CsCuLa2SSe3 (No. 63) was studied in r2SCAN+rVV10 shifted to the HSE06 gap, where its zero-frequency electronic refractive index equals 2.44, its optical permittivity ε_opt equals 5.94, its index of refraction at 589 nm equals 2.63, its optical birefringence (λ → ∞) equals 0.099, its Δn(589 nm) equals 0.156 and its direct absorption onset at α = 1 μm⁻¹ equals 2.89 eV. LiPr(CO3)2 (C2/c) was studied in r2SCAN shifted to the HSE06 gap, where its zero-frequency electronic refractive index equals 1.71, its optical permittivity ε_opt equals 2.93, its index of refraction at 589 nm equals 1.73, its optical birefringence (λ → ∞) equals 0.154, its Δn(589 nm) equals 0.161 and its Abbe's number equals 58. Within r2SCAN shifted to the HSE06 gap, Be2Cs2K4O5 (No. 12) is found to have a zero-frequency electronic refractive index of 1.72, an optical permittivity ε_opt of 2.95, an index of refraction at 589 nm of 1.75, an optical birefringence (λ → ∞) of 0.027, a Δn(589 nm) of 0.027 and an Abbe's number of 33. Within r2SCAN+rVV10 shifted to the HSE06 gap, C4H14Al2N2O10P2 (No. 14) is found to have a zero-frequency electronic refractive index of 1.59, an optical permittivity ε_opt of 2.53, an index of refraction at 589 nm of 1.60, an optical birefringence (λ → ∞) of 0.009, a Δn(589 nm) of 0.009 and an Abbe's number of 85. CuSeO4·H2O (No. 2) was studied in r2SCAN shifted to the HSE06 gap, where its zero-frequency electronic refractive index equals 1.73, its optical permittivity ε_opt equals 2.98, its index of refraction at 589 nm equals 1.75, its optical birefringence (λ → ∞) equals 0.107, its Δn(589 nm) equals 0.117 and its Abbe's number equals 41. Measurements on it find a refractive index of 1.752 (at 589 nm, greatest principal value). Within r2SCAN+rVV10 shifted to the HSE06 gap, SiAs2 (Pnma) is found to have a zero-frequency electronic refractive index of 3.32, an optical permittivity ε_opt of 11.0, an index of refraction at 589 nm of 3.71, an optical birefringence (λ → ∞) of 0.235, a Δn(589 nm) of 0.524 and a direct absorption onset at α = 1 μm⁻¹ of 1.29 eV. CsNa2P (Pmmn) was studied in r2SCAN+rVV10 shifted to the HSE06 gap, where its zero-frequency electronic refractive index equals 2.50, its optical permittivity ε_opt equals 6.25, its index of refraction at 589 nm equals 2.95, its optical birefringence (λ → ∞) equals 0.195, its Δn(589 nm) equals 0.461 and its direct absorption onset at α = 1 μm⁻¹ equals 1.26 eV. Within r2SCAN+rVV10 shifted to the HSE06 gap, thorium tritelluride (No. 11) is found to have a zero-frequency electronic refractive index of 3.19, an optical permittivity ε_opt of 10.2, an index of refraction at 589 nm of 3.69, an optical birefringence (λ → ∞) of 0.968, a Δn(589 nm) of 1.379 and a direct absorption onset at α = 1 μm⁻¹ of 1.20 eV. BiO6RuSr2 (No. 12) was studied in r2SCAN shifted to the HSE06 gap, where its zero-frequency electronic refractive index equals 2.76, its optical permittivity ε_opt equals 7.62, its index of refraction at 589 nm equals 2.73, its optical birefringence (λ → ∞) equals 0.109, its Δn(589 nm) equals 0.282 and its direct absorption onset at α = 1 μm⁻¹ equals 1.38 eV. C6H7IO3 (P21) was studied in r2SCAN+rVV10 shifted to the HSE06 gap, where its zero-frequency electronic refractive index equals 1.82, its optical permittivity ε_opt equals 3.32, its index of refraction at 589 nm equals 1.89, its optical birefringence (λ → ∞) equals 0.416, its Δn(589 nm) equals 0.519 and its Abbe's number equals 15. GaS3Te (No. 14) was studied in r2SCAN+rVV10 shifted to the HSE06 gap, where its zero-frequency electronic refractive index equals 4.26, its optical permittivity ε_opt equals 18.1, its index of refraction at 589 nm equals 2.46, its optical birefringence (λ → ∞) equals 3.284, its Δn(589 nm) equals 1.536 and its direct absorption onset at α = 1 μm⁻¹ equals 0.69 eV. Within r2SCAN shifted to the HSE06 gap, As2SrZn2 (No. 62) is found to have a zero-frequency electronic refractive index of 3.39, an optical permittivity ε_opt of 11.5, an index of refraction at 589 nm of 4.13, an optical birefringence (λ → ∞) of 0.138, a Δn(589 nm) of 0.747 and a direct absorption onset at α = 1 μm⁻¹ of 1.55 eV. AsCsPb (No. 160) was studied in r2SCAN shifted to the HSE06 gap+SOC, where its zero-frequency electronic refractive index equals 3.38, its optical permittivity ε_opt equals 11.4, its index of refraction at 589 nm equals 3.56, its optical birefringence (λ → ∞) equals 0.571, its Δn(589 nm) equals 0.757 and its direct absorption onset at α = 1 μm⁻¹ equals 0.57 eV. Within r2SCAN shifted to the HSE06 gap, NaSO2 (P2/c) is found to have a zero-frequency electronic refractive index of 1.83, an optical permittivity ε_opt of 3.35, an index of refraction at 589 nm of 1.93, an optical birefringence (λ → ∞) of 0.462, a Δn(589 nm) of 0.655 and a direct absorption onset at α = 1 μm⁻¹ of 3.47 eV. Within r2SCAN+rVV10 shifted to the HSE06 gap, Al2Se2BrCl (Cm) is found to have a zero-frequency electronic refractive index of 2.02, an optical permittivity ε_opt of 4.08, an index of refraction at 589 nm of 2.08, an optical birefringence (λ → ∞) of 0.070, a Δn(589 nm) of 0.083 and an Abbe's number of 25. Ac4Al3O12V (No. 229) was studied in r2SCAN+U shifted to the HSE06 gap, where its zero-frequency electronic refractive index equals 1.99, its optical permittivity ε_opt equals 3.98, its index of refraction at 589 nm equals 2.02, its Abbe's number equals 54, its direct absorption onset at α = 1 μm⁻¹ equals 4.95 eV and its theoretical excess of the optical onset over the energy gap equals 1.90 eV.